Computed values

trigonal NbWMo in P3m1 (at 16 GPa) was studied in SCAN+rVV10 (remark: doubtful: it includes the strain energy of another functional's geometry), where its enthalpy relative to the C2/m structure equals -3.52 meV/atom.